Relaxed structures from a DFT study of these cases:
- the reaction Sc(N2H4)* + N2H4(g) → Sc(N2H4)2* at a top Sc atom (originally bonded to 5 F) on ScF3(100) at its fivefold site
- the reaction Sc(N2H4)2* + 3 F* → Sc vacancy + ScF3(N2H4)2(g) at a top Sc atom (originally bonded to 5 F) on ScF3(100) at its fivefold site
- the reaction Sc* + 3 F* → Sc vacancy + ScF3(g) at a top Sc atom (originally bonded to 5 F) on ScF3(100) at its fivefold site
- the reaction Sc* + 3 F* + 2 N2H4(g) → Sc vacancy + ScF3(N2H4)2(g) at a top Sc atom (originally bonded to 5 F) on ScF3(100) at its fivefold site
- the etch reaction ScF3(s) + 2 N2H4(g) → ScF3(N2H4)2(g) of bulk ScF3 (Pm-3m)
- a top Sc atom (originally bonded to 5 F) carrying 1 N2H4 on ScF3(100) at its fivefold site
- a top Sc atom (originally bonded to 5 F) carrying 2 N2H4 on ScF3(100) at its fivefold site

They can include metastable forms and reference structures, such as a clean host or a free molecule. Learned potentials proposed many of the starting structures, and made any amorphous part.

A slab (90 F, 8 H, 4 N and 30 Sc atoms), relaxed in r2SCAN+rVV10 with the first 35 atoms held:
132
Lattice="12.7155 0 0 0 12.7155 0 0 0 32.5" pbc="T T F"
F 8.837 1.39 6.002
F 1.21 3.934 6.002
F 6.298 6.477 6
F 11.379 9.02 6.001
F 3.749 11.561 6.002
Sc 8.912 1.263 7.825
Sc 1.282 3.806 7.824
Sc 6.368 6.349 7.822
Sc 11.455 8.892 7.823
Sc 3.825 11.435 7.824
F 10.866 0.598 7.906
F 0.639 1.844 7.917
F 3.237 3.141 7.907
F 5.725 4.387 7.915
F 8.323 5.684 7.906
F 10.812 6.931 7.918
F 0.694 8.227 7.903
F 3.183 9.474 7.919
F 5.78 10.771 7.904
F 8.268 12.017 7.918
F 4.487 0.663 8.087
F 6.963 1.904 8.101
F 9.573 3.205 8.089
F 12.049 4.447 8.099
F 1.943 5.748 8.091
F 4.419 6.989 8.096
F 7.029 8.292 8.088
F 9.506 9.533 8.1
F 12.117 10.835 8.087
F 1.877 12.076 8.102
Sc 0.005 0.001 8.293
Sc 5.091 2.544 8.293
Sc 10.177 5.087 8.293
Sc 2.548 7.63 8.292
Sc 7.634 10.173 8.293
F 8.935 1.205 10.024
F 1.27 3.743 9.994
F 6.347 6.236 9.956
F 11.512 8.826 9.973
F 3.882 11.346 9.98
F 12.652 0.09 10.21
F 5.139 2.658 10.206
F 10.168 5.147 10.208
F 2.504 7.735 10.215
F 7.565 10.308 10.204
F 3.226 3.276 11.93
Sc 6.366 6.356 11.903
F 6.9 8.302 11.93
Sc 11.451 8.893 11.926
Sc 3.813 11.451 11.931
F 4.372 0.673 12.033
Sc 8.887 1.269 12.017
Sc 1.28 3.809 11.972
F 8.292 5.806 11.98
F 9.506 9.443 12.05
F 1.872 11.998 12.026
F 6.941 1.845 12.12
F 9.461 3.222 12.136
F 12.043 4.354 12.112
F 1.806 5.767 12.086
F 4.427 6.913 12.088
F 10.928 6.961 12.087
F 11.992 10.829 12.069
F 10.83 0.708 12.181
F 0.708 1.874 12.18
F 0.67 8.372 12.179
F 3.267 9.523 12.182
Sc 7.622 10.164 12.247
F 5.735 10.888 12.207
F 8.336 12.032 12.176
Sc 12.703 0.001 12.264
Sc 5.067 2.562 12.26
F 5.806 4.447 12.252
Sc 10.171 5.096 12.254
Sc 2.546 7.632 12.277
F 8.832 1.274 14.033
F 1.618 3.716 13.995
F 6.512 6.529 13.977
F 11.401 8.864 14.019
F 3.745 11.575 14.017
F 4.834 2.569 14.225
F 9.845 5.436 14.185
F 2.599 7.62 14.24
F 7.595 9.942 14.208
F 0.032 12.576 14.231
F 12.184 4.751 14.86
F 9.931 3.113 15.547
F 8.208 12.126 15.844
F 6.854 1.875 15.913
Sc 1.058 3.914 15.884
Sc 6.478 6.415 15.885
Sc 11.46 8.862 15.93
Sc 3.773 11.487 15.928
Sc 8.823 1.4 16.042
Sc 10.54 4.951 16.045
F 0.524 1.97 16.053
F 5.82 4.53 16.125
F 10.705 0.603 16.16
F 1.84 5.731 16.209
F 4.575 6.976 16.193
F 0.63 8.302 16.203
F 9.577 9.458 16.21
F 3.206 9.605 16.188
F 5.656 10.859 16.219
Sc 12.645 0.024 16.317
Sc 4.95 2.614 16.314
F 8.311 5.747 16.317
Sc 7.644 10.25 16.273
F 12.033 10.731 16.29
F 1.901 12.063 16.321
F 4.331 0.641 16.35
F 2.998 3.267 16.391
F 10.926 6.96 16.417
Sc 2.599 7.62 16.361
F 7.006 8.264 16.403
H 7.822 3.892 17.004
F 12.189 4.314 17.188
N 8.385 3.277 17.587
N 9.544 4.044 17.983
F 5.481 2.648 18.115
F 7.85 10.567 18.117
F 12.488 0.154 18.182
N 8.777 0.564 18.217
F 2.629 7.666 18.202
H 8.768 12.257 18.258
H 7.801 3.055 18.392
H 10.161 3.375 18.446
H 10.72 0.811 18.614
H 7.892 0.855 18.626
H 9.279 4.745 18.672
N 9.839 1.145 19.012
H 9.802 0.751 19.949

A slab (90 F, 8 H, 4 N and 30 Sc atoms), relaxed in r2SCAN+rVV10 with the first 35 atoms held:
132
Lattice="12.7155 0 0 0 12.7155 0 0 0 32.5" pbc="T T F"
F 8.837 1.39 6.002
F 1.21 3.934 6.002
F 6.298 6.477 6
F 11.379 9.02 6.001
F 3.749 11.561 6.002
Sc 8.912 1.263 7.825
Sc 1.282 3.806 7.824
Sc 6.368 6.349 7.822
Sc 11.455 8.892 7.823
Sc 3.825 11.435 7.824
F 10.866 0.598 7.906
F 0.639 1.844 7.917
F 3.237 3.141 7.907
F 5.725 4.387 7.915
F 8.323 5.684 7.906
F 10.812 6.931 7.918
F 0.694 8.227 7.903
F 3.183 9.474 7.919
F 5.78 10.771 7.904
F 8.268 12.017 7.918
F 4.487 0.663 8.087
F 6.963 1.904 8.101
F 9.573 3.205 8.089
F 12.049 4.447 8.099
F 1.943 5.748 8.091
F 4.419 6.989 8.096
F 7.029 8.292 8.088
F 9.506 9.533 8.1
F 12.117 10.835 8.087
F 1.877 12.076 8.102
Sc 0.005 0.001 8.293
Sc 5.091 2.544 8.293
Sc 10.177 5.087 8.293
Sc 2.548 7.63 8.292
Sc 7.634 10.173 8.293
F 8.959 1.21 10.048
F 1.292 3.73 9.982
F 6.337 6.24 9.956
F 11.526 8.835 9.971
F 3.903 11.342 9.976
F 12.619 0.105 10.211
F 5.117 2.649 10.206
F 10.164 5.128 10.206
F 2.503 7.743 10.212
F 7.539 10.308 10.201
F 8.283 5.763 11.946
Sc 6.369 6.347 11.905
F 6.926 8.285 11.938
Sc 11.453 8.897 11.923
Sc 3.813 11.446 11.925
Sc 8.893 1.267 12.047
F 3.22 3.226 11.967
Sc 1.283 3.809 11.955
F 9.514 9.465 12.015
F 1.881 12.026 11.965
F 4.409 0.654 12.05
F 6.958 1.871 12.078
F 12.058 4.387 12.072
F 1.839 5.76 12.053
F 4.439 6.936 12.097
F 10.915 6.971 12.055
F 12.018 10.824 12.071
F 0.681 1.886 12.187
F 9.504 3.208 12.193
F 5.773 4.447 12.236
F 0.663 8.349 12.194
F 3.247 9.527 12.17
Sc 7.624 10.159 12.237
F 5.726 10.86 12.242
F 8.318 12.033 12.172
Sc 12.712 0 12.269
F 10.825 0.681 12.256
Sc 5.079 2.552 12.266
Sc 10.175 5.101 12.25
Sc 2.549 7.631 12.271
F 1.604 3.763 13.972
F 6.528 6.463 13.984
F 11.371 8.882 14.024
F 3.66 11.573 14.004
F 8.726 1.244 14.068
F 4.962 2.532 14.248
F 9.817 5.559 14.152
F 2.593 7.622 14.233
F 7.646 9.898 14.19
F 0.112 12.545 14.232
F 12.089 4.651 14.813
F 9.654 3.214 15.472
Sc 1.028 3.918 15.85
Sc 6.479 6.367 15.896
Sc 11.464 8.864 15.936
Sc 3.775 11.486 15.909
F 8.259 12.071 15.855
F 10.72 0.567 16.033
F 0.492 1.978 16.013
Sc 10.458 4.97 15.993
Sc 8.865 1.359 16.085
F 5.658 10.833 16.081
F 6.985 2.091 16.223
F 5.711 4.552 16.199
F 1.804 5.737 16.177
F 4.582 7.004 16.166
F 0.631 8.304 16.193
F 3.19 9.612 16.2
Sc 7.639 10.197 16.243
Sc 12.66 0.02 16.324
F 4.418 0.623 16.289
Sc 4.941 2.634 16.345
F 2.972 3.248 16.325
F 8.314 5.713 16.346
Sc 2.604 7.616 16.35
F 9.588 9.46 16.291
F 12.054 10.727 16.324
F 10.927 6.958 16.394
F 7.028 8.219 16.367
F 1.928 12.097 16.387
F 12.164 4.304 17.147
H 10.961 2.515 17.886
N 9.95 2.62 17.961
N 9.672 4.037 17.972
H 8.661 4.141 17.984
F 12.398 0.312 18.148
F 7.576 10.501 18.099
H 7.68 12.379 18.138
N 8.279 0.487 18.222
F 5.187 2.582 18.203
F 2.624 7.63 18.191
H 9.147 0.117 18.608
H 6.921 1.846 18.772
H 9.623 2.237 18.849
H 10.038 4.458 18.825
N 7.752 1.425 19.19
H 7.427 0.911 20.004

A slab (90 F, 8 H, 4 N and 30 Sc atoms), relaxed in r2SCAN+rVV10 with the first 35 atoms held:
132
Lattice="12.7155 0 0 0 12.7155 0 0 0 32.5" pbc="T T F"
F 8.837 1.39 6.002
F 1.21 3.934 6.002
F 6.298 6.477 6
F 11.379 9.02 6.001
F 3.749 11.561 6.002
Sc 8.912 1.263 7.825
Sc 1.282 3.806 7.824
Sc 6.368 6.349 7.822
Sc 11.455 8.892 7.823
Sc 3.825 11.435 7.824
F 10.866 0.598 7.906
F 0.639 1.844 7.917
F 3.237 3.141 7.907
F 5.725 4.387 7.915
F 8.323 5.684 7.906
F 10.812 6.931 7.918
F 0.694 8.227 7.903
F 3.183 9.474 7.919
F 5.78 10.771 7.904
F 8.268 12.017 7.918
F 4.487 0.663 8.087
F 6.963 1.904 8.101
F 9.573 3.205 8.089
F 12.049 4.447 8.099
F 1.943 5.748 8.091
F 4.419 6.989 8.096
F 7.029 8.292 8.088
F 9.506 9.533 8.1
F 12.117 10.835 8.087
F 1.877 12.076 8.102
Sc 0.005 0.001 8.293
Sc 5.091 2.544 8.293
Sc 10.177 5.087 8.293
Sc 2.548 7.63 8.292
Sc 7.634 10.173 8.293
F 1.337 3.686 9.963
F 6.433 6.202 9.962
F 11.543 8.799 9.961
F 3.909 11.297 9.959
F 8.956 1.191 10.096
F 12.636 0.153 10.203
F 5.042 2.705 10.204
F 10.058 5.187 10.206
F 2.457 7.787 10.205
F 7.55 10.328 10.203
F 4.428 0.647 11.946
Sc 1.27 3.811 11.912
Sc 6.362 6.347 11.909
F 6.969 8.266 11.916
Sc 11.455 8.894 11.911
Sc 3.83 11.434 11.906
F 1.906 12.04 11.927
F 12.061 4.41 11.956
F 1.874 5.74 11.978
F 4.433 6.953 11.956
F 9.529 9.495 11.968
F 12.068 10.814 12.004
Sc 8.909 1.256 12.127
F 6.97 1.876 12.109
F 10.854 6.987 12.102
F 0.692 1.898 12.219
Sc 5.086 2.536 12.247
F 3.179 3.219 12.162
F 9.513 3.201 12.15
F 5.754 4.445 12.232
F 8.268 5.757 12.241
F 0.647 8.296 12.233
F 3.22 9.528 12.216
F 5.729 10.819 12.222
Sc 0.018 12.707 12.244
F 10.847 0.651 12.261
Sc 10.178 5.085 12.26
Sc 2.551 7.622 12.261
Sc 7.637 10.15 12.252
F 8.301 12.035 12.257
F 1.186 3.992 13.977
F 6.25 6.569 13.969
F 11.328 8.981 13.987
F 3.735 11.626 13.964
F 8.863 1.307 14.15
F 4.975 2.429 14.202
F 10.377 5.181 14.209
F 2.633 7.484 14.217
F 7.664 9.868 14.199
F 0.19 12.509 14.192
Sc 1.267 3.835 15.886
Sc 6.357 6.363 15.869
Sc 11.442 8.897 15.898
Sc 3.814 11.443 15.869
F 8.217 12.043 15.912
F 10.889 0.695 16.001
F 0.717 1.932 16.044
F 9.631 3.159 15.981
F 8.238 5.734 16.018
F 6.938 1.795 16.131
F 3.13 3.219 16.147
F 5.775 4.47 16.075
F 0.611 8.289 16.06
F 3.222 9.554 16.07
F 5.666 10.774 16.088
F 4.393 0.572 16.314
Sc 8.917 1.24 16.276
Sc 5.076 2.524 16.282
Sc 10.183 5.06 16.302
F 1.893 5.679 16.279
F 4.501 6.936 16.303
F 10.857 7.04 16.287
F 9.594 9.512 16.302
Sc 7.619 10.159 16.29
F 12.039 10.754 16.314
F 1.961 11.991 16.269
Sc 0.032 12.713 16.265
F 12.153 4.428 16.375
Sc 2.554 7.626 16.352
F 6.981 8.18 16.357
H 9.716 11.676 17.953
F 0.065 0.123 18.131
F 5.064 2.69 18.145
F 9.881 4.969 18.136
F 7.632 10.386 18.135
H 8.38 3.39 18.218
F 2.459 7.778 18.179
N 9.422 12.623 18.185
N 8.523 2.383 18.279
H 8.486 12.546 18.586
H 6.628 1.991 18.788
H 9.416 2.238 18.761
H 11.212 0.41 18.922
N 7.55 1.741 19.136
N 10.243 0.469 19.234
H 7.622 2.146 20.066
H 10.163 12.601 20.062

A slab (90 F, 8 H, 4 N and 30 Sc atoms), relaxed in r2SCAN+rVV10 with the first 35 atoms held:
132
Lattice="12.7155 0 0 0 12.7155 0 0 0 32.5" pbc="T T F"
F 8.837 1.39 6.002
F 1.21 3.934 6.002
F 6.298 6.477 6
F 11.379 9.02 6.001
F 3.749 11.561 6.002
Sc 8.912 1.263 7.825
Sc 1.282 3.806 7.824
Sc 6.368 6.349 7.822
Sc 11.455 8.892 7.823
Sc 3.825 11.435 7.824
F 10.866 0.598 7.906
F 0.639 1.844 7.917
F 3.237 3.141 7.907
F 5.725 4.387 7.915
F 8.323 5.684 7.906
F 10.812 6.931 7.918
F 0.694 8.227 7.903
F 3.183 9.474 7.919
F 5.78 10.771 7.904
F 8.268 12.017 7.918
F 4.487 0.663 8.087
F 6.963 1.904 8.101
F 9.573 3.205 8.089
F 12.049 4.447 8.099
F 1.943 5.748 8.091
F 4.419 6.989 8.096
F 7.029 8.292 8.088
F 9.506 9.533 8.1
F 12.117 10.835 8.087
F 1.877 12.076 8.102
Sc 0.005 0.001 8.293
Sc 5.091 2.544 8.293
Sc 10.177 5.087 8.293
Sc 2.548 7.63 8.292
Sc 7.634 10.173 8.293
F 1.347 3.681 9.964
F 6.432 6.204 9.965
F 11.549 8.8 9.96
F 3.927 11.297 9.96
F 8.965 1.185 10.091
F 12.617 0.16 10.203
F 5.029 2.694 10.206
F 10.056 5.195 10.203
F 2.454 7.787 10.205
F 7.523 10.338 10.2
Sc 1.276 3.808 11.913
F 12.064 4.402 11.945
Sc 6.362 6.345 11.913
F 6.953 8.269 11.911
Sc 11.45 8.897 11.909
F 9.521 9.49 11.939
Sc 3.824 11.434 11.904
F 1.899 12.033 11.875
F 4.423 0.644 11.97
F 1.87 5.74 11.972
F 4.429 6.946 11.962
F 12.059 10.817 12.006
Sc 8.911 1.256 12.122
F 6.97 1.866 12.076
F 9.513 3.203 12.137
F 10.86 6.988 12.096
F 0.699 1.895 12.224
F 3.186 3.22 12.18
F 5.763 4.441 12.222
Sc 10.182 5.084 12.248
F 8.273 5.764 12.241
F 0.644 8.304 12.239
F 3.226 9.523 12.208
Sc 7.631 10.15 12.241
Sc 0.022 12.706 12.245
F 10.852 0.655 12.285
Sc 5.093 2.533 12.257
Sc 2.547 7.622 12.26
F 5.723 10.828 12.262
F 8.308 12.029 12.256
F 1.197 3.997 13.979
F 6.246 6.549 13.978
F 11.301 9.001 13.987
F 3.635 11.63 13.957
F 8.832 1.325 14.136
F 5.037 2.441 14.215
F 10.408 5.187 14.191
F 2.62 7.484 14.216
F 7.696 9.822 14.181
F 0.243 12.487 14.191
F 10.903 0.697 15.892
F 9.641 3.161 15.947
Sc 1.29 3.837 15.886
Sc 6.361 6.351 15.881
Sc 11.432 8.906 15.897
Sc 3.793 11.444 15.855
F 8.228 12.018 15.854
F 0.751 1.928 16.036
F 8.253 5.742 15.978
F 5.653 10.762 15.973
F 5.791 4.466 16.145
F 0.604 8.312 16.055
F 3.214 9.556 16.065
F 6.983 1.801 16.207
F 3.157 3.231 16.154
Sc 7.595 10.15 16.244
Sc 0.036 0.015 16.262
F 4.409 0.562 16.264
Sc 8.947 1.225 16.263
Sc 5.102 2.513 16.319
Sc 10.196 5.059 16.27
F 1.891 5.686 16.284
F 4.499 6.938 16.289
F 10.862 7.046 16.265
Sc 2.551 7.63 16.348
F 9.578 9.517 16.341
F 12.011 10.773 16.332
F 12.166 4.417 16.36
F 6.98 8.175 16.368
F 1.957 11.992 16.36
H 10.095 11.697 17.606
N 9.517 12.413 18.05
F 12.609 0.212 18.117
F 9.898 4.979 18.105
F 7.496 10.469 18.09
F 5.069 2.551 18.171
H 8.689 3.341 18.191
F 2.45 7.792 18.173
N 8.738 2.328 18.286
H 8.639 11.934 18.258
H 6.835 1.899 18.802
H 9.612 2.184 18.791
H 11.062 0.304 19.138
N 10.085 0.085 19.325
N 7.729 1.98 19.277
H 8.002 1.073 19.642
H 10.096 11.986 19.934

A molecule (3 F, 8 H, 4 N and 1 Sc atoms), relaxed in r2SCAN+rVV10:
16
pbc="F F F"
Sc 0.115 -0.151 -0.185
F 0.923 -1.225 -1.5
F -1.755 -0.309 0.064
F 1.222 1.022 0.806
N -0.418 1.415 -1.829
N -1.685 2.048 -1.571
H -0.404 0.903 -2.709
H 0.285 2.144 -1.888
H -2.137 2.289 -2.445
H -2.251 1.355 -1.09
N 0.663 -1.747 1.425
N 1.006 -1.137 2.684
H 1.428 -2.288 1.027
H -0.108 -2.384 1.592
H 1.698 -1.701 3.164
H 1.418 -0.237 2.456

A molecule (3 F, 8 H, 4 N and 1 Sc atoms), relaxed in r2SCAN+rVV10:
16
pbc="F F F"
Sc 0.742 -0.097 0.197
F -0.388 -1.57 -0.229
F -0.066 1.626 0.105
F 2.539 -0.328 0.675
N 1.06 0.111 -2.069
N -0.278 0.298 -2.658
H 1.608 0.907 -2.381
H 1.461 -0.687 -2.554
H -0.809 -0.496 -2.302
H -0.656 1.093 -2.145
N -0.153 -0.227 2.311
N -1.607 -0.054 2.156
H 0.136 0.484 2.977
H -0.035 -1.107 2.805
H -1.69 0.818 1.634
H -1.863 -0.769 1.477
